Relaxed structures from a DFT study of N on Ge's site at the 30° Shockley partial in Ge (Fd-3m)

They can include metastable forms and reference structures, such as a clean host or a free molecule. Learned potentials proposed many of the starting structures, and made any amorphous part.

The defect in the dipole's cell (Ge575N, charge +1), relaxed in r2SCAN:
576
Lattice="21.4749 -19.7064 0.976 20.3655 19.7064 -0.8394 0 0 16.0607" pbc="T T T"
Ge 12.506 9.44 -0.329
Ge 28.773 10.238 -0.292
Ge 17.22 6.146 -0.16
Ge 26.507 6.927 -0.205
Ge 26.478 9.386 -0.208
Ge 14.849 10.24 -0.209
Ge 21.843 10.228 -0.151
Ge 14.872 12.711 -0.184
Ge 24.167 13.505 -0.152
Ge 21.947 2.853 -0.052
Ge 17.278 3.685 -0.09
Ge 24.255 3.668 -0.084
Ge 24.193 6.125 -0.141
Ge 19.544 6.954 -0.135
Ge 19.522 9.416 -0.149
Ge 21.851 12.689 -0.119
Ge 17.213 13.517 -0.123
Ge 24.206 15.967 -0.079
Ge 17.279 15.98 -0.039
Ge 19.616 16.806 -0.024
Ge 19.753 -0.419 0.091
Ge 26.727 -0.449 0.119
Ge 15.197 0.407 0.078
Ge 22.059 0.395 0.068
Ge 19.887 -2.878 0.199
Ge 12.931 -0.428 0.157
Ge 12.966 -2.902 0.288
Ge 26.864 -2.891 0.267
Ge 29.352 -6.886 0.425
Ge 31.643 -3.425 0.374
Ge 10.745 -6.308 0.456
Ge 31.665 -5.968 0.534
Ge 10.737 -3.899 0.456
Ge 8.409 -7.033 0.576
Ge 6.14 -2.895 0.695
Ge 34.023 -2.843 0.922
Ge 6.204 -0.407 0.871
Ge 3.947 0.433 0.972
Ge 41.275 -0.424 1.103
Ge 38.981 0.413 1.161
Ge 4.233 2.892 1.204
Ge 6.6 3.699 1.28
Ge 34.262 -0.402 1.359
Ge 6.649 6.169 1.371
Ge 34.554 3.748 1.488
Ge 34.58 6.188 1.535
Ge 8.996 6.962 1.583
Ge 29.959 6.973 1.647
Ge 11.344 10.301 1.646
Ge 32.252 2.961 1.695
Ge 29.941 9.42 1.68
Ge 9.597 -0.652 1.794
Ge 11.431 2.816 1.757
Ge 27.753 3.575 1.783
Ge 13.752 3.677 1.838
Ge 13.706 6.145 1.753
Ge 27.686 6.064 1.763
Ge 16.037 6.959 1.833
Ge 16.024 9.424 1.811
Ge 25.316 10.211 1.805
Ge 25.313 12.667 1.836
Ge 25.424 2.847 1.925
Ge 18.456 2.862 1.942
Ge 20.771 3.674 1.943
Ge 20.711 6.134 1.882
Ge 23.027 6.945 1.865
Ge 23.001 9.403 1.853
Ge 18.354 10.234 1.855
Ge 18.372 12.698 1.887
Ge 20.698 13.514 1.897
Ge 20.753 15.976 1.978
Ge 23.074 16.804 1.951
Ge 30.07 -0.451 2.088
Ge 16.284 -0.418 2.139
Ge 23.231 -0.429 2.084
Ge 11.746 0.388 2.138
Ge 18.587 0.404 2.096
Ge 25.521 0.398 2.07
Ge 18.756 -16.821 2.191
Ge 21.079 -15.99 2.169
Ge 21.064 -3.694 2.218
Ge 16.417 -2.878 2.231
Ge 23.376 -2.883 2.223
Ge 21.138 -13.529 2.252
Ge 16.521 -12.699 2.306
Ge 23.464 -12.707 2.268
Ge 16.524 -10.247 2.334
Ge 23.485 -10.244 2.303
Ge 18.835 -9.427 2.297
Ge 18.812 -6.969 2.285
Ge 25.805 -6.964 2.332
Ge 14.169 -6.174 2.347
Ge 21.126 -6.153 2.276
Ge 14.123 -3.715 2.294
Ge 28.102 -3.676 2.317
Ge 11.893 -9.48 2.448
Ge 25.813 -9.427 2.352
Ge 28.132 -6.137 2.413
Ge 9.579 -3.011 2.43
Ge 30.447 -2.857 2.428
Ge 32.223 0.61 2.358
Ge 30.493 -10.253 2.512
Ge 11.878 -7.036 2.474
Ge 32.834 -6.912 2.569
Ge 7.253 -6.222 2.601
Ge 7.274 -3.781 2.649
Ge 35.191 -6.16 2.794
Ge 7.575 0.381 2.8
Ge 35.254 -3.696 2.888
Ge 37.615 -2.899 2.959
Ge 2.829 -0.426 2.969
Ge 0.541 0.415 3.03
Ge 37.891 -0.441 3.174
Ge 35.632 0.398 3.272
Ge 7.798 2.831 3.271
Ge 35.699 2.879 3.445
Ge 10.172 6.095 3.627
Ge 33.428 7 3.56
Ge 10.169 3.595 3.688
Ge 31.099 3.865 3.666
Ge 31.092 6.273 3.675
Ge 12.507 6.951 3.732
Ge 12.509 9.438 3.685
Ge 28.789 10.224 3.715
Ge 28.868 2.869 3.85
Ge 26.519 6.922 3.784
Ge 26.485 9.385 3.792
Ge 14.85 10.241 3.809
Ge 14.872 12.712 3.837
Ge 14.945 2.862 3.892
Ge 17.271 3.678 3.93
Ge 24.258 3.676 3.928
Ge 17.214 6.14 3.859
Ge 24.2 6.131 3.869
Ge 19.539 6.952 3.883
Ge 19.521 9.414 3.866
Ge 21.843 10.228 3.864
Ge 21.857 12.691 3.895
Ge 17.212 13.514 3.9
Ge 24.177 13.506 3.861
Ge 24.226 15.97 3.931
Ge 28.898 0.41 4.028
Ge 21.951 2.857 3.96
Ge 17.277 15.977 3.991
Ge 19.61 16.804 4.002
Ge 19.781 -0.416 4.101
Ge 26.634 -0.424 4.11
Ge 15.077 0.406 4.131
Ge 22.077 0.401 4.082
Ge 22.218 -16.818 4.172
Ge 17.633 -15.985 4.223
Ge 24.556 -15.986 4.194
Ge 17.589 -3.696 4.239
Ge 19.892 -2.874 4.213
Ge 12.766 -0.452 4.236
Ge 17.673 -13.527 4.296
Ge 24.621 -13.522 4.28
Ge 19.987 -12.705 4.268
Ge 26.96 -12.709 4.346
Ge 19.997 -10.244 4.302
Ge 22.316 -9.427 4.307
Ge 15.344 -6.977 4.344
Ge 22.297 -6.966 4.294
Ge 17.65 -6.154 4.294
Ge 24.619 -6.154 4.322
Ge 24.564 -3.695 4.252
Ge 12.967 -2.903 4.31
Ge 26.883 -2.872 4.285
Ge 13.067 -10.274 4.428
Ge 26.988 -10.238 4.374
Ge 15.366 -9.43 4.351
Ge 29.336 -6.942 4.448
Ge 29.327 -9.423 4.498
Ge 10.699 -6.181 4.478
Ge 10.68 -3.715 4.487
Ge 31.691 -3.62 4.502
Ge 8.405 -7.031 4.589
Ge 31.68 -6.101 4.563
Ge 6.184 -2.925 4.701
Ge 6.397 -0.456 4.82
Ge 34.079 -2.867 4.889
Ge 4.091 0.409 4.94
Ge 32.309 0.628 4.922
Ge 34.448 -0.432 5.249
Ge 41.235 -0.429 5.167
Ge 38.951 0.412 5.24
Ge 4.253 2.879 5.209
Ge 6.614 3.684 5.278
Ge 6.656 6.156 5.379
Ge 34.586 3.771 5.467
Ge 34.594 6.207 5.544
Ge 32.291 2.983 5.579
Ge 9 6.948 5.598
Ge 29.952 7.016 5.716
Ge 29.942 9.451 5.723
Ge 11.345 10.275 5.673
Ge 11.399 2.802 5.788
Ge 27.702 3.706 5.846
Ge 13.692 6.142 5.778
Ge 27.659 6.155 5.811
Ge 16.021 9.418 5.828
Ge 25.319 10.201 5.817
Ge 30.269 -0.383 5.915
Ge 25.412 2.864 5.948
Ge 13.732 3.665 5.862
Ge 20.716 6.135 5.896
Ge 23.032 6.946 5.879
Ge 16.03 6.951 5.851
Ge 23.002 9.403 5.867
Ge 18.354 10.228 5.872
Ge 18.375 12.693 5.904
Ge 25.311 12.658 5.854
Ge 20.703 13.511 5.913
Ge 18.464 2.864 5.957
Ge 20.779 3.676 5.959
Ge 20.764 15.973 5.991
Ge 23.088 16.803 5.961
Ge 16.326 -0.417 6.113
Ge 23.217 -0.419 6.121
Ge 18.621 0.409 6.094
Ge 25.504 0.409 6.103
Ge 18.757 -16.82 6.217
Ge 21.079 -15.986 6.194
Ge 21.066 -3.689 6.234
Ge 16.422 -2.876 6.237
Ge 23.378 -2.874 6.238
Ge 21.138 -13.524 6.272
Ge 16.533 -12.688 6.315
Ge 23.462 -12.7 6.287
Ge 16.529 -10.236 6.349
Ge 23.486 -10.236 6.32
Ge 18.84 -9.42 6.315
Ge 18.814 -6.963 6.305
Ge 25.811 -6.953 6.346
Ge 21.127 -6.148 6.294
Ge 14.131 -3.713 6.314
Ge 28.104 -3.658 6.335
Ge 11.574 0.364 6.259
Ge 11.898 -9.468 6.439
Ge 25.816 -9.42 6.369
Ge 11.886 -7.03 6.439
Ge 14.179 -6.169 6.356
Ge 28.144 -6.129 6.426
Ge 30.442 -2.809 6.415
Ge 30.492 -10.272 6.536
Ge 32.837 -6.951 6.615
Ge 7.247 -6.23 6.622
Ge 9.547 -3 6.578
Ge 7.252 -3.79 6.698
Ge 35.183 -6.164 6.816
Ge 35.226 -3.695 6.917
Ge 2.896 -0.426 6.937
Ge 7.39 0.419 6.924
Ge 37.586 -2.893 6.978
Ge 0.605 0.415 7.015
Ge 37.76 -0.423 7.229
Ge 9.527 -0.646 7.253
Ge 35.466 0.441 7.331
Ge 7.762 2.853 7.308
Ge 35.661 2.909 7.463
Ge 33.436 7.01 7.573
Ge 10.151 3.602 7.714
Ge 31.157 3.72 7.655
Ge 10.162 6.099 7.654
Ge 31.137 6.174 7.676
Ge 12.5 9.453 7.723
Ge 28.774 10.247 7.739
Ge 28.872 2.902 7.841
Ge 12.497 6.961 7.76
Ge 26.5 6.952 7.833
Ge 26.474 9.403 7.824
Ge 14.848 10.239 7.825
Ge 29.06 0.461 7.885
Ge 14.961 2.861 7.903
Ge 17.28 3.686 7.944
Ge 17.222 6.147 7.874
Ge 24.193 6.135 7.892
Ge 19.547 6.954 7.898
Ge 19.524 9.415 7.883
Ge 21.846 10.226 7.882
Ge 14.87 12.708 7.854
Ge 21.853 12.688 7.914
Ge 17.211 13.515 7.912
Ge 24.171 13.499 7.879
Ge 21.949 2.859 7.984
Ge 24.254 3.679 7.953
Ge 17.274 15.979 7.999
Ge 24.209 15.962 7.953
Ge 19.614 16.805 8.01
Ge 19.768 -0.412 8.138
Ge 26.766 -0.403 8.069
Ge 15.196 0.41 8.113
Ge 22.079 0.404 8.127
Ge 22.235 -16.818 8.184
Ge 17.616 -15.987 8.241
Ge 24.571 -15.987 8.201
Ge 19.889 -2.87 8.228
Ge 12.93 -0.426 8.189
Ge 17.666 -13.526 8.313
Ge 24.628 -13.523 8.291
Ge 19.983 -12.704 8.286
Ge 20 -10.242 8.319
Ge 22.319 -9.422 8.324
Ge 22.305 -6.959 8.308
Ge 17.644 -6.148 8.311
Ge 24.628 -6.143 8.337
Ge 17.585 -3.689 8.254
Ge 24.572 -3.68 8.264
Ge 12.967 -2.899 8.319
Ge 26.895 -2.857 8.303
Ge 26.967 -12.714 8.357
Ge 13.054 -10.249 8.444
Ge 26.99 -10.24 8.389
Ge 15.365 -9.429 8.368
Ge 15.337 -6.976 8.363
Ge 29.325 -9.42 8.514
Ge 29.329 -6.935 8.47
Ge 10.747 -6.304 8.487
Ge 10.738 -3.896 8.487
Ge 31.662 -3.592 8.513
Ge 8.409 -7.027 8.606
Ge 31.664 -6.08 8.579
Ge 6.142 -2.897 8.727
Ge 34.038 -2.846 8.917
Ge 6.204 -0.409 8.905
Ge 3.946 0.431 9.008
Ge 41.28 -0.427 9.149
Ge 38.988 0.411 9.217
Ge 4.233 2.892 9.238
Ge 34.291 -0.397 9.33
Ge 6.601 3.699 9.315
Ge 6.649 6.17 9.408
Ge 34.569 3.765 9.51
Ge 34.591 6.204 9.562
Ge 8.996 6.962 9.621
Ge 32.259 3.018 9.698
Ge 29.965 7.006 9.691
Ge 29.945 9.444 9.717
Ge 11.33 10.328 9.705
Ge 9.597 -0.652 9.823
Ge 11.431 2.817 9.789
Ge 13.706 6.148 9.788
Ge 27.678 6.14 9.826
Ge 16.023 9.428 9.846
Ge 25.318 10.21 9.847
Ge 30.104 -0.406 9.907
Ge 13.751 3.679 9.87
Ge 27.734 3.683 9.879
Ge 20.714 6.134 9.916
Ge 23.03 6.946 9.903
Ge 16.037 6.962 9.865
Ge 23.003 9.403 9.887
Ge 18.355 10.235 9.887
Ge 18.371 12.699 9.922
Ge 25.316 12.665 9.872
Ge 20.698 13.513 9.93
Ge 18.46 2.863 9.976
Ge 25.437 2.866 9.96
Ge 20.777 3.675 9.98
Ge 20.752 15.975 10.011
Ge 23.074 16.802 9.982
Ge 23.319 -0.406 10.128
Ge 18.592 0.406 10.134
Ge 25.649 0.419 10.114
Ge 18.762 -16.822 10.225
Ge 21.084 -15.989 10.203
Ge 21.069 -3.681 10.242
Ge 23.381 -2.864 10.246
Ge 16.288 -0.417 10.172
Ge 11.744 0.388 10.169
Ge 32.251 0.646 10.205
Ge 21.14 -13.526 10.285
Ge 16.531 -12.688 10.335
Ge 23.466 -12.703 10.301
Ge 23.487 -10.238 10.335
Ge 18.843 -9.417 10.328
Ge 18.821 -6.96 10.317
Ge 21.136 -6.141 10.308
Ge 14.126 -3.71 10.325
Ge 16.42 -2.876 10.261
Ge 16.531 -10.236 10.365
Ge 25.815 -9.418 10.384
Ge 25.81 -6.951 10.364
Ge 14.173 -6.166 10.379
Ge 28.136 -6.121 10.449
Ge 28.095 -3.653 10.352
Ge 30.419 -2.795 10.449
Ge 11.899 -9.465 10.483
Ge 11.882 -7.025 10.507
Ge 9.581 -3.011 10.462
Ge 30.489 -10.252 10.559
Ge 7.255 -6.224 10.636
Ge 32.807 -6.869 10.667
Ge 7.276 -3.782 10.682
Ge 35.18 -6.157 10.826
Ge 7.576 0.381 10.831
Ge 35.219 -3.697 10.925
Ge 37.59 -2.898 10.988
Ge 2.829 -0.428 11.006
Ge 0.542 0.416 11.072
Ge 37.852 -0.439 11.218
Ge 35.576 0.382 11.316
Ge 7.8 2.831 11.304
Ge 35.687 2.865 11.469
Ge 33.437 7.006 11.589
Ge 10.17 3.596 11.721
Ge 31.122 3.878 11.702
Ge 10.172 6.096 11.662
Ge 31.106 6.281 11.705
Ge 12.503 9.449 11.725
Ge 12.505 6.958 11.765
Ge 26.485 9.391 11.844
Ge 14.845 10.25 11.84
Ge 28.791 10.224 11.758
Ge 14.946 2.859 11.921
Ge 28.91 2.863 11.873
Ge 17.214 6.141 11.889
Ge 24.205 6.127 11.907
Ge 26.521 6.931 11.855
Ge 19.539 6.952 11.914
Ge 19.522 9.415 11.897
Ge 21.844 10.228 11.896
Ge 14.863 12.723 11.874
Ge 21.858 12.691 11.926
Ge 17.206 13.519 11.931
Ge 24.178 13.506 11.894
Ge 29.136 0.38 11.994
Ge 21.961 2.857 11.996
Ge 17.271 3.679 11.96
Ge 24.269 3.67 11.97
Ge 17.261 15.982 12.021
Ge 24.227 15.97 11.963
Ge 19.598 16.805 12.03
Ge 19.807 -0.414 12.128
Ge 22.113 0.401 12.112
Ge 22.22 -16.816 12.207
Ge 24.558 -15.981 12.227
Ge 19.899 -2.872 12.242
Ge 26.797 -0.408 12.183
Ge 15.073 0.404 12.159
Ge 17.624 -15.992 12.252
Ge 17.668 -13.532 12.328
Ge 24.624 -13.516 12.313
Ge 19.984 -12.705 12.3
Ge 19.998 -10.243 12.334
Ge 22.319 -9.42 12.339
Ge 22.305 -6.959 12.326
Ge 17.653 -6.151 12.324
Ge 17.594 -3.694 12.268
Ge 24.55 -3.68 12.271
Ge 12.969 -2.903 12.342
Ge 26.858 -2.858 12.312
Ge 12.764 -0.453 12.266
Ge 26.961 -12.696 12.38
Ge 26.992 -10.221 12.409
Ge 15.37 -9.426 12.381
Ge 15.347 -6.974 12.374
Ge 24.627 -6.137 12.356
Ge 13.072 -10.269 12.459
Ge 29.325 -9.393 12.536
Ge 29.342 -6.901 12.493
Ge 10.7 -6.179 12.512
Ge 10.681 -3.714 12.52
Ge 8.406 -7.031 12.626
Ge 31.632 -5.946 12.648
Ge 31.563 -3.378 12.676
Ge 6.184 -2.926 12.732
Ge 32.146 0.51 12.738
Ge 34.037 -2.882 12.939
Ge 6.4 -0.457 12.851
Ge 4.096 0.41 12.97
N 30.498 -0.334 13.115
Ge 41.215 -0.428 13.202
Ge 4.256 2.881 13.24
Ge 34.325 -0.455 13.276
Ge 38.923 0.412 13.279
Ge 6.615 3.69 13.308
Ge 6.658 6.163 13.409
Ge 34.538 3.709 13.487
Ge 32.246 2.854 13.589
Ge 34.568 6.16 13.57
Ge 9.001 6.959 13.628
Ge 11.337 10.308 13.702
Ge 11.4 2.8 13.818
Ge 13.694 6.136 13.803
Ge 29.962 6.988 13.756
Ge 29.944 9.431 13.76
Ge 27.749 3.622 13.901
Ge 13.733 3.661 13.888
Ge 20.715 6.134 13.926
Ge 27.682 6.096 13.857
Ge 23.03 6.944 13.911
Ge 16.029 6.954 13.879
Ge 16.02 9.421 13.856
Ge 23.001 9.401 13.899
Ge 18.353 10.23 13.9
Ge 25.316 10.206 13.858
Ge 18.374 12.695 13.931
Ge 25.309 12.661 13.89
Ge 20.701 13.513 13.94
Ge 25.434 2.844 13.984
Ge 18.464 2.862 13.985
Ge 20.778 3.675 13.988
Ge 20.76 15.975 14.017
Ge 23.084 16.805 13.988
Ge 16.325 -0.42 14.136
Ge 23.259 -0.424 14.146
Ge 18.619 0.405 14.111
Ge 18.749 -16.819 14.249
Ge 21.075 -15.981 14.225
Ge 25.566 0.39 14.154
Ge 21.141 -13.517 14.302
Ge 16.51 -12.713 14.346
Ge 23.469 -12.683 14.318
Ge 18.831 -9.431 14.345
Ge 18.809 -6.971 14.336
Ge 21.124 -6.153 14.325
Ge 14.131 -3.717 14.345
Ge 21.064 -3.692 14.265
Ge 28.175 -3.456 14.326
Ge 16.424 -2.879 14.267
Ge 23.377 -2.881 14.272
Ge 30.266 -1.872 14.349
Ge 11.573 0.363 14.29
Ge 16.518 -10.255 14.379
Ge 23.503 -10.212 14.35
Ge 25.838 -9.37 14.4
Ge 25.856 -6.884 14.38
Ge 14.177 -6.174 14.387
Ge 11.896 -9.478 14.471
Ge 11.884 -7.037 14.471
Ge 28.198 -5.987 14.454
Ge 30.492 -10.257 14.565
Ge 32.813 -6.903 14.648
Ge 9.547 -2.999 14.61
Ge 7.247 -6.229 14.656
Ge 7.253 -3.789 14.73
Ge 35.17 -6.147 14.851
Ge 35.213 -3.679 14.968
Ge 37.572 -2.89 15.01
Ge 2.896 -0.424 14.962
Ge 0.606 0.418 15.037
Ge 7.392 0.419 14.953
Ge 9.528 -0.646 15.285
Ge 37.694 -0.416 15.255
Ge 7.763 2.854 15.336
Ge 35.37 0.442 15.365
Ge 35.636 2.9 15.493
Ge 33.418 6.969 15.602
Ge 10.152 3.602 15.742
Ge 31.141 3.607 15.681
Ge 10.163 6.098 15.679
Ge 31.128 6.091 15.708
Ge 28.919 2.613 15.834
Ge 12.501 6.953 15.78
Ge 14.96 2.858 15.931
Ge 29.11 0.055 15.961
Ge 22.235 -16.815 16.211
Ge 24.571 -15.982 16.228
Ge 17.597 -15.994 16.271
Ge 17.656 -13.535 16.342
Ge 24.632 -13.516 16.318
Ge 19.974 -12.711 16.315
Ge 19.993 -10.251 16.348
Ge 22.297 -6.973 16.337
Ge 17.636 -6.158 16.341
Ge 17.582 -3.697 16.286
Ge 24.554 -3.709 16.3
Ge 26.971 -12.7 16.384
Ge 26.999 -10.222 16.415
Ge 15.353 -9.448 16.397
Ge 22.313 -9.431 16.353
Ge 15.329 -6.99 16.392
Ge 24.617 -6.159 16.369
Ge 13.043 -10.28 16.473
Ge 29.331 -9.384 16.536
